{"formula": "alpha-cristobalite SiO2 (101) surface, single silanol coverage 4.9 /nm²", "case": "reaction O-Ni(acac)* + H2S → O-Ni(SH)* + Hacac (co-reactant's ligand exchange; following O-H* + Ni(acac)2 → O-Ni(acac)* + Hacac; the grafted Ni is bonded to one O and one OH of the surface), surface cell area 1.63 nm²", "xc": "transition-state theory on HSE06-D3(BJ)//r2SCAN+rVV10", "remark": "r2SCAN+rVV10 missed its lab check on barriers; the products lie above the transition state", "log10[k(300 °C)/s⁻¹], starting from the adsorbed state": 9.7, "log10[k(400 °C)/s⁻¹], starting from the adsorbed state": 10.1}